compound & space group & system & functional & relative DMFT spectral weight of the magnetic ions at the poorer gap edge (taken as 0 for no gap or a gap set by a wide band) [%] & average long-lived magnetic moment of the Mn atoms from DMFT [μB] \\
\hline
MgMnO₂ & R3̄m, rhombohedral & double counting: following, kelvin: 600 & PBEsol+DMFT at 600 K & 0.0 & 4.8 \\